Calculated properties

Q: What does DFT-r2SCAN give for a Ga atom (bonded to 4 O; 2.83 Å from the defect) at interstitial H (charge -1; as H on metal; nearest metals In at 1.8 Å, Ga at 1.9 Å, Ga at 2.5 Å, Ga at 2.8 Å and In at 3.8 Å) in amorphous InGaZnO4 quenched at 3 K/ps (remark: not checked against measurements; a learned potential made the glass; usually not the lowest form at this charge; includes a lasting rearrangement of the glass; without the cell's charged background, about 0.2 eV higher per unit of positive charge; with the core hole its sign may differ)?
A: The initial-state Ga 1s binding energy relative to the average for gallium in the defect-free film is 0.50 eV and the ΔEB(Ga 1s, initial state) with respect to the same site in the defect-free cell is -0.14 eV.